When V_O with 2 added H near the a-ZrO2/a-Al2O3 interface (at a depth of 0.1 Å in amorphous Al2O3 from interface 1) is calculated with HISS (remark: one site in one model; a nearby site is lower; a lower state of another sort isn't counted; the same calculation in HSE06 missed its lab check), the (+2/0) charge transition level above the VBM of amorphous ZrO2 is 4.12 eV.